fluorite-type CoSi2 (Fm-3m), Pt migration by the vacancy mechanism, path: the lowest for long-range travel, on Co's site, paired with a vacancy of Co by RPBE (remark: a rival form or path lies close; not checked against measurements) -> lowest principal value of the saddle's elastic dipole less the ground state's orientation average (positive if it expands the crystal) 5.4 eV, middle principal value of the saddle's elastic dipole less the ground state's orientation average (positive if it expands the crystal) 6.4 eV, highest principal value of the saddle's elastic dipole less the ground state's orientation average (positive if it expands the crystal) 10.8 eV
an N vacancy near the interface of Si3N4 on the polar faces of GaN, 5.5 Å into the amorphous Si3N4 from interface 1, the Ga face, (0001), of GaN against Si3N4, at a site bonded to 3 Si, Fermi level at the VBM of GaN, against N2 molecules by HISS (remark: one site in one model; not checked against measurements) -> formation energy (charge +1) -0.26 eV
gaseous Mo(OEt), name: ethoxomolybdenum by binary-encounter-Bethe (BEB) theory on Hartree-Fock orbitals with an ωB97M-V threshold (remark: not checked against measurements; Hartree-Fock's electronic state may differ from DFT's) -> total electron-impact ionization cross section at 8 eV 0.176 Å², total electron-impact ionization cross section at 10 eV 0.641 Å², total electron-impact ionization cross section at 12 eV 1.38 Å², total electron-impact ionization cross section at 15 eV 2.84 Å², total electron-impact ionization cross section at 20 eV 5.50 Å², total electron-impact ionization cross section at 30 eV 9.10 Å²
amorphous In-Zn mixed oxide with a molar In-to-Zn ratio of 2:1, In atom (bonded to 6 O; 3.06 Å from the defect) at interstitial H (charge -1; as H on metal; nearest metals In at 1.9 Å, In at 1.9 Å, In at 3.0 Å, In at 3.1 Å and In at 3.4 Å) by DFT (r2SCAN) (remark: such values missed their lab check, which had only other elements; a learned potential made the glass; the structure isn't a minimum in HSE06; usually not the lowest form at this charge) -> quadrupole coupling C_Q of ¹¹⁵In 336 MHz, field-gradient asymmetry η 0.59
L12 Rh3Ta (Pm-3m, cubic), r2SCAN-optimized geometry by r2SCAN + spin-orbit coupling + Boltzmann transport with a constant mean free path (remark: not checked against measurements) -> transverse orbital magnetoresistance Δρ/ρ (averaged over three axes, with field times mean free path at 100 T nm) 0.30 %, transverse orbital magnetoresistance Δρ/ρ (averaged over three axes, with field times mean free path at 1000 T nm) 20 %, longitudinal orbital magnetoresistance Δρ/ρ (averaged over three axes, with field times mean free path at 100 T nm) 0.039 %, longitudinal orbital magnetoresistance Δρ/ρ (averaged over three axes, with field times mean free path at 1000 T nm) 1.1 %
Cl-covered Si(111), reaction P(SiH3)3(g) + Cl* → P(SiH3)2* + SiH3Cl(g) (exchange with a surface group; the two bonds swap partners) at a surface Si atom, 1.15 nm² cell by r2SCAN+rVV10 -> length of the new P-Si bond in the product 2.29 Å
In-Ga-Zn oxide (amorphous, 3:1:1 metal atomic ratio), O atom (bonded to 2 In and 1 Ga; 2.81 Å from the defect) at an O vacancy (charge 0; the missing O was bonded to 3 In and 1 Ga; nearest metals In at 1.7 Å, Ga at 1.7 Å, In at 2.6 Å, In at 2.8 Å and In at 3.5 Å) by DFT (r2SCAN) (remark: not checked against measurements; a learned potential made the glass; with the core hole its sign may differ) -> initial-state O 1s binding-energy shift (relative to its element's mean in the defect-free film) -0.10 eV, initial-state O 1s binding-energy shift (relative to the same atom without the defect) 0.00 eV
one Pb atom on free-standing monolayer 1H-NbS2 with one S vacancy in the upper face by r2SCAN+rVV10 on rev-vdW-DF2 geometries (remark: not checked against measurements; noisy, as this method makes the sheet falsely magnetic) -> barrier to pass through the sheet from where it lands (from above) 5.54 eV, barrier to pass through the sheet from where it lands (from below) 5.51 eV
intrinsic fault in the stacking of the (111) planes of a random zincblende Cd0.917Zn0.083Te alloy, unsegregated by PBEsol on r2SCAN geometries (remark: the same calculation in r2SCAN missed its lab check) -> fault energy 12.2 mJ/m²
GaF3(01-12) at its fivefold site, ligand transfer F* + SiCl2(CH3)2 → Cl* + SiFCl(CH3)2, which hands Cl to a top Ga atom (originally bonded to 5 F), 2.01 nm² surface cell by transition-state theory on RPBE//r2SCAN+rVV10 (remark: r2SCAN+rVV10 missed its lab check on barriers) -> log10 of the rate of crossing the barrier in s⁻¹ (from the gas at 1 Torr, per free site, 150 °C) -10.1, log10 of the rate of crossing the barrier in s⁻¹ (from the gas at 1 Torr, per free site, 250 °C) -8.2, log10 of the rate of crossing the barrier in s⁻¹ (from the gas at 1 Torr, per free site, 350 °C) -6.9
c-In2O3, point defect Cr_In, 6-fold O-coordinated In site, mean distance 2.19 Å, total magnetic moment 2 μB for q = +1 and 3 μB for q = 0, metastable configuration for q = 0 by DFT (r2SCAN) (remark: this method missed its lab check) -> transition level above valence band (+1/0) 1.23 eV, transition level below conduction band (+1/0) 0.44 eV
Ru(0001) slab with an ordered (2×2) overlayer of O adatoms in threefold hcp positions (¼ monolayer), surface Ru atom (bonded to 9 Ru, and to I of the adsorbate; 1.2 Å below the adsorbate-free surface's top heavy atom; one of 5 alike) beside reacted SiI4 (split into ISi (on O and Ru) and 3 × I (on Ru)), adsorbed at an areal density of 0.99/nm² by r2SCAN ΔSCF on r2SCAN+rVV10 geometries (remark: its lab check passed, but had no case like this; other products may be lower) -> core-level Ru 3d5/2 binding energy (from the Fermi level, calibrated to one measured line) 279.59 eV, core-level Ru 3d5/2 binding-energy shift (relative to the substrate's own line) -0.40 eV, initial-state part of the Ru 3d5/2 shift (relative to the substrate's own line) -0.35 eV, final-state (screening) part of the Ru 3d5/2 shift (relative to the substrate's own line) -0.05 eV
amorphous In-Ga-Zn oxide (In:Ga:Zn = 2:3:1), In atom (neighbours O at 2.07, 2.08, 2.11, 2.14 and 2.19 Å; nearest metal Ga at 3.14 Å; 5.97 Å from the defect) at an O vacancy holding one H (charge 0; as H on metal; the missing O was bonded to 1 In and 2 Ga; nearest metals In at 2.0 Å, Zn at 2.2 Å, In at 3.1 Å, Ga at 3.2 Å and Ga at 3.2 Å) by HSE06 on r2SCAN geometries (remark: not checked against measurements; a learned potential made the glass; this method's Ga and In couplings were 30 to 70% too small in two measured radicals; the isotropic part lacks core polarization; this form is never the stable one in HSE06) -> isotropic ¹¹⁵In hyperfine coupling 30.4 MHz, principal ¹¹⁵In hyperfine value (smallest in size) 29.4 MHz, principal ¹¹⁵In hyperfine value (middle in size) 30.3 MHz, principal ¹¹⁵In hyperfine value (largest in size) 31.4 MHz
wurtzite CdS (P63mc), Mo on Cd's site, in the growth that favours it most, with chemical potentials relative to the elements of 0 eV for Mo and -0.05 eV for Cd by r2SCAN+rVV10 with HSE06 band edges (remark: not checked against measurements) -> formation energy with Fermi level at valence band top (charge +2) -0.51 eV, formation energy with Fermi level at valence band top (charge +1) 0.89 eV, formation energy with Fermi level in mid gap 1.72 eV
non-polar orthorhombic (Pbcn) HfO2 with Ge on 25% of the cation sites, stress-free, one quasi-random Hf24Ge8O64 cell by r2SCAN+rVV10 -> mean Bader charge of Ge 2.55 e, mean Bader charge of Hf 2.73 e, mean Bader charge of O -1.34 e
bond scission of adsorbed CH2C(OH)CHCO that gives CH2C(O)CHCO* and H* on nickel (111) by rev-vdW-DF2 -> O-H distance in the transition state (breaking bond) 1.38 Å, magnitude of the transition state's imaginary frequency (rigid slab) 1181 cm-1, net Bader charge on the adsorbate in the transition state -0.89 e, zero-point correction to the forward barrier -0.18 eV